Simulation summary

At the Boltzmann equation in r2SCAN, with Ti's mass set to 72.6 level, TiGeO₄ (space group Cmmm, No. 65) (temperature: 300, mass of: Ti, mass: 72.6) shows a mean lattice thermal conductivity at 300 K by the Boltzmann equation in r2SCAN, with one element's mass changed of 18.99 W/(m K), a lattice thermal conductivity in its best direction at 300 K by the Boltzmann equation in r2SCAN, with one element's mass changed of 27.74 W/(m K), a lattice thermal conductivity in its worst direction at 300 K by the Boltzmann equation in r2SCAN, with one element's mass changed of 13.85 W/(m K), a ratio of the best direction's lattice thermal conductivity to the worst's at 300 K by the Boltzmann equation in r2SCAN, with one element's mass changed of 2.00, a mean lattice thermal conductivity with one isotope of each element at 300 K by the Boltzmann equation in r2SCAN, with one element's mass changed of 19.31 W/(m K) and a mean width of the phonons, as a share of their frequency, at 300 K by the Boltzmann equation in r2SCAN, with one element's mass changed of 2.25 %. According to HSE06 hybrid DFT, beta-thorium orthosilicate has a calculated least direct gap of 7.08 eV and a calculated band gap with spin-orbit coupling of 6.99 eV. At the r2SCAN meta-GGA level, Zr5C4 (space group R-3m) shows a volume of 14.6 Å³ per atom. At the r2SCAN meta-GGA level, NiMnFeS₄ (space group Imma, No. 74) shows a largest atomic moment of 3.54 μB, a magnetisation of 0.10 T, a size of the spin polarisation at Fermi level of 97 % and a lead of parallel spins over the best other order of -150 meV per magnetic atom. At the derived from AMSET without the carriers' screening of phonons (r2SCAN's bands fitted to HSE06's, with spin-orbit coupling), and from the phonons' Boltzmann equation (r2SCAN) level, ordered Ta₀.₅Nb₀.₅O₂ (space group C2/m, No. 12) shows a peak figure of merit with holes at 600 K for the lattice scaled from 300 K of 0.0357. At the r2SCAN, Reuss's bound at 300 K level, Th₆Cd₂₃ (space group Fm3̄m, No. 225) shows a Reuss bulk modulus at 300 K by r2SCAN of 65.9 GPa. At the r2SCAN with independent particles and HSE06's gap, where absorption reaches 1 per μm level, Ag₂InBS₄ (space group I4̄, No. 82) (gap: HSE06, wavelength: 248, thickness: 500) (remark: by direct transitions alone, 0.33 eV above the indirect gap) shows a photon energy at which absorption reaches 1 per μm of 2.50 eV. According to HSE06 hybrid DFT, ZrTi₂N₄ (space group Cmcm, No. 63) has a calculated band gap of 0.00 eV. At the r2SCAN, with HSE06's ε∞ level, brunogeierite (iron(II) orthogermanate) shows a highest vibration at Γ, with the longitudinal shift of 761 cm⁻¹ and a width of negative permittivity between 770 and 1250 cm⁻¹ of 0 cm⁻¹. According to r2SCAN meta-GGA, Nd₂CoS (space group Cmcm, No. 63) has a volume of 24.1 Å³ per atom. At the HSE06 hybrid DFT level, CuGeAsS (space group Pmn2₁, No. 31) (temperature: 300) shows a lattice thermal conductivity in its best direction at 300 K by the Boltzmann equation in HSE06 of 9.71 W/(m K), a mean lattice thermal conductivity with one isotope of each element at 300 K by the Boltzmann equation in HSE06 of 8.53 W/(m K), a share of the heat-carrying phonons' scattering that is by four-phonon collisions in HSE06 at 300 K of 12.8 %, a free path beyond which half of the heat is carried at 300 K by the Boltzmann equation in HSE06 of 172.4 nm, a lattice thermal conductivity along a at 300 K by the Boltzmann equation in HSE06 of 9.71 W/(m K) and a lattice thermal conductivity along b at 300 K by the Boltzmann equation in HSE06 of 7.47 W/(m K). According to rev-vdW-DF2, IrTe2 (space group P-3m1) has a net moment of 0.00 μB per atom.